Calculated properties

Formula; System; Functional; Remark; E_sol (ref. free Rh atom) [eV]
Rh_i in amorphous Ta2O5; charge +1, Fermi level at mid-gap, mean over cells' lowest sites; DD-PBE0 on r²SCAN geometries; "not checked against measurements; a learned potential made the glass"; -3.53